## a-InGaZnO$_4$ obtained at a quenching rate of 270 K ps⁻¹, O atom (bonded to 1 Ga and 2 Zn; 2.73 Å from the defect) at an O vacancy (charge +2; the missing O was bonded to 2 Ga and 1 Zn; nearest metals Ga at 2.1 Å, Ga at 2.7 Å, Zn at 2.7 Å, Ga at 3.4 Å and Zn at 3.9 Å)
HSE06 on r²SCAN geometries results
remark: such values missed their lab check; a learned potential made the glass
¹⁷O C_Q: 3.49 MHz